Pt2Si3 (P63/mmc) was studied in HSE, where its E_form equals -0.61 eV/atom.
Within GGA-PBEsol, GaAlNi (Amm2) is found to have an E_form of -0.38 eV/atom.
Within LDA, RuV2TiN2 (Imm2) (remark: doubtful: it includes the strain energy of another functional's geometry) is found to have an E_form of -1.02 eV/atom.
Within MACE-MPA-0 (machine-learned potential), MoGeSi (I4mm) is found to have an E_form of -0.30 eV/atom.
MoWFe6Si4 (I4/mmm) was studied in HSE, where its E_form equals 0.24 eV/atom.
Within PET-OMat-S (machine-learned potential), GaAuSe2 (R-3m) is found to have an E_form of -0.28 eV/atom.
Sn3PbTe4 (Cmmm) was studied in revTPSS, where its E_form equals -0.34 eV/atom.
BaAsSi (P-6m2) was studied in vdW-DF3-opt2, where its E_form equals -0.56 eV/atom.
Within GGA-PBEsol, A15 Mo3Pt (Pm-3n) is found to have an E_form of -0.12 eV/atom.
Within r²SCAN, PbSrBa (F-43m) is found to have an E_form of -0.70 eV/atom.
MgKP (P4/nmm) was studied in r²SCAN, where its E_form equals -0.81 eV/atom.
Within optPBE-vdW, GaZnPt2Sr (I-4m2) is found to have an E_form of -0.79 eV/atom.
Within vdW-DF3-opt1, Sn2Ge2S3Se (Cm) (remark: doubtful: it includes the strain energy of another functional's geometry) is found to have an E_form of -0.40 eV/atom.
Ga2BiLaO6 (R3) was studied in LDA, where its E_form equals -2.50 eV/atom.
K2CdSiSe4 (I-4) was studied in PBEsol+D3(BJ) (remark: doubtful: it includes the strain energy of another functional's geometry), where its E_form equals -0.81 eV/atom.
Within HSE, MoNb5 (Cmmm) is found to have an E_form of -0.05 eV/atom.
Within r²SCAN, Li2RbSb (Fm-3m) is found to have an E_form of -0.55 eV/atom.
Li6AsBi (P-6m2) was studied in PET-OMat-S (machine-learned potential), where its E_form equals -0.60 eV/atom.
Mo2ReNbSe8 (Pmm2) was studied in GGA-PBEsol (remark: doubtful: it includes the strain energy of another functional's geometry), where its E_form equals -0.59 eV/atom.
Within r2SCAN+SOC, WTi2Ge2Si4 (C222) (remark: doubtful: it includes the strain energy of another functional's geometry) is found to have an E_form of -0.35 eV/atom.
Within GGA-PBEsol, Sc2HfN3 (Immm) is found to have an E_form of -2.09 eV/atom.
Within SevenNet-0 (machine-learned potential), LaLuCu2O2Se2 (P4mm) is found to have an E_form of -2.00 eV/atom.
Ni4LuGe (F-43m) was studied in GGA-PBEsol, where its E_form equals -0.38 eV/atom.
RbBiSeTe (R3m) was studied in RPA@r2SCAN, where its E_form equals -0.78 eV/atom.